Computed values

indium antimonide (InSb), (110) film, about 9 Å thick; PBE+D3; ionization potential 4.6 eV
WSeTe [Pnma], sheet, 2 layers; DFT-LDA; ionization potential 5.0 eV
SnPb3O4 [Pm], sheet, 1 layer; PBE+D3(BJ) (remark: doubtful); ionization potential 5.0 eV
zircon-type BNbO4 (1 1 0), 8.8 Å film; HSE06@PBE; ionization potential 9.1 eV
GeSb2Te4, sheet; GGA-PBEsol (remark: doubtful); ionization potential 5.0 eV
rock salt scandium nitride (0 0 1) [Fm-3m], 6.8 Å film; r²SCAN; ionization potential 3.7 eV
MnP2SnS6 [C2], sheet, 1 layer; r2SCAN+rVV10; ionization potential 5.8 eV
TiCs2Cl4Br2 (1 1 0) [Imm2], 6.0 Å film; GGA-PBEsol; ionization potential 6.3 eV
GaAlN2 (1 0 0) [Pca2_1], 5.5 Å film; GGA-PBE; ionization potential 5.6 eV
AlGaSb2 (11-20) [R3m], 4.4 Å film; r²SCAN; ionization potential 5.2 eV
rock salt magnesium oxide (1 1 0), 6.0 Å film; r²SCAN; ionization potential 4.9 eV [experiment: MgO (Fm-3m): ionisation energy 9.1 eV (UPS)]
InAl2P3 [Imm2], (010) surface, 11.9 Å film; GGA-PBEsol; ionization potential 5.5 eV
AlGa4As5 (0 1 0) [Cm], 4.0 Å film; GGA-PBEsol; ionization potential 5.3 eV
tin dioxide (SnO2) [P3_221], (0001) slab, 6.3 Å film; PBE+D3; ionization potential 7.6 eV [experiment: SnO2 (P42/mnm): ionisation energy 8.6 eV]
InScN2 (11-20) [R-3m], 6.5 Å film; GGA-PBEsol; ionization potential 4.4 eV
Sn4TiS10, sheet; r²SCAN; ionization potential 6.8 eV